tetragonal CoScC<sub>2</sub> (P4/nmm) by r2SCAN → r.m.s. velocity on the Fermi surface 5.16 10⁵ m/s
cubic Sc<sub>3</sub>CaO<sub>4</sub> (Pm-3m) by r2SCAN → r.m.s. velocity on the Fermi surface 7.03 10⁵ m/s